B2S2O9 (C2), +1.5% biaxial strain in the (001) plane, other dimensions held / r²SCAN+rVV10 / hole effective mass (harmonic mean over directions) 2.890 mₑ
NaAlSiSe4 (I-4) / r2SCAN meta-GGA (remark: doubtful) / hole effective mass (harmonic mean over directions) 1.448 mₑ
Zn3InAlSe6 (R3), ε_biax = +3% in the (0001) plane, all other strains zero / r2SCAN meta-GGA / hole effective mass (harmonic mean over directions) 0.515 mₑ / median photon energy of the optical transitions 5.582 eV / strain energy 13.22 meV atom⁻¹ / mean in-plane stress σ∥ (positive = tensile) 2.714 GPa
Ga5Al3As8 (R3m), under uniaxial strain of -1% in the [11-20] direction / DFT (PBEsol) / hole effective mass (harmonic mean over directions) 0.131 mₑ / strain energy 0.843 meV atom⁻¹ / uniaxial normal stress (compression negative) -1.126 GPa
MgSbSe3 (R-3) / GLLB-SC / hole effective mass (harmonic mean over directions) 1.011 mₑ
Li2CdGeS3Se (Cm) / r2SCAN meta-GGA (remark: doubtful: two programs disagree under PBEsol) / hole effective mass (harmonic mean over directions) 1.477 mₑ
AlInSi2S6 (P312) / DFT-LDA / hole effective mass (harmonic mean over directions) 1.689 mₑ
Al2S3 (I41md) / DFT (PBEsol) / hole effective mass (harmonic mean over directions) 0.761 mₑ / Hill shear modulus 19.29 GPa / modulus of elasticity (Hill average) 47.91 GPa / single-crystal elastic constant C11 78.63 GPa / single-crystal elastic constant C12 11.16 GPa
LaH2Br (R-3m), +1.5% shear, axes [11-20] and [0001] / vdW-DF / hole effective mass (harmonic mean over directions) 0.626 mₑ
Si2H7NS (Cc), -0.75% biaxial strain in the (001) plane / rVV10 (remark: doubtful: the cells may differ in a second way, such as a distortion that only some of them made, so their differences needn't come from the stated change) / hole effective mass (harmonic mean over directions) 1.591 mₑ / strain energy 0.702 meV atom⁻¹ / mean in-plane stress σ∥ (positive = tensile) -0.376 GPa
C2H9N5S7 (P-1) / r2SCAN meta-GGA / hole effective mass (harmonic mean over directions) 2.735 mₑ
C3H20N4S10 (Fmm2) / rVV10 (remark: doubtful) / hole effective mass (harmonic mean over directions) 4.343 mₑ
C5H4Br2OS2 (C2/c), at 2 GPa / rVV10 / hole effective mass (harmonic mean over directions) 0.805 mₑ
Pb3CdSSe3 (Imm2), +2% uniaxial strain along [100] / r2SCAN meta-GGA / hole effective mass (harmonic mean over directions) 0.247 mₑ
Sr2Cu2MgO2Se2 (I4/mmm) / r2SCAN meta-GGA / hole effective mass (harmonic mean over directions) 0.660 mₑ
C7H6P2 (P21) / r²SCAN+D3(BJ) (remark: doubtful) / hole effective mass (harmonic mean over directions) 2.970 mₑ